the ring-opening step cyclo[CCCHCHCHCH]* -> CCHCHCHCHC* on the Ru(10-15) surface was studied in r²SCAN+rVV10//rev-vdW-DF2 (remark: the same calculation in rev-vdW-DF2 missed its lab check), where its barrier height from the adsorbed reactant to the transition state equals 0.55 eV.

the dissociation of Mo(acac)2* into Mo(CH3C(O)CC(CH3)O)(acac)* and H* on the Mo(110) surface (acac: acetylacetonate) was studied in RPBE//rev-vdW-DF2, where its barrier height from the adsorbed reactant to the transition state equals 1.02 eV.

Within r²SCAN+rVV10//rev-vdW-DF2, the elementary step CO2* → CO* + O* on O-covered Ir(111) with 9.7 preadsorbed O atoms per nm² (slab cell with a surface area of 1.03 nm²) (remark: the same calculation in rev-vdW-DF2 missed its lab check on clean surfaces' barriers; the layer rearranges into a higher form than its reference, and a lower one may exist; the search may have missed a lower arrangement of the layer) is found to have a barrier height from the adsorbed reactant to the transition state of 1.77 eV, a transition-state energy relative to the separately adsorbed products of 0.98 eV, an energy of the activated complex relative to the reactant in the gas phase of 1.47 eV and a transition-state destabilization relative to the clean surface, both energies referenced to the gas (positive = less stable) of 1.31 eV.